DFT results

| Compound | Symmetry | Method | Result |
|---|---|---|---|
| Be₄Ru | Cmcm | DFT-PBEsol | density 5.06 g/cm³; energy above competing phases 50 meV/atom; states at Fermi level 0.29 per eV per atom |
| AgHfRbTe₃ | P2₁/m | AMSET without the carriers' screening of phonons (r2SCAN's bands fitted to HSE06's, with spin-orbit coupling) | share of polar phonons in the pure crystal's scattering of electrons at 600 K 98 %; ratio of the best axis's peak power factor with electrons at 600 K by AMSET to the worst axis's at that doping 222.2; peak power factor with electrons at 600 K by AMSET along the best axis 12.7 μW/(cm K²); conductivity with 10¹⁹ electrons per cm³ at 600 K by AMSET 16 S/cm; mobility with 10¹⁹ electrons per cm³ at 600 K by AMSET 10 cm²/(V s) |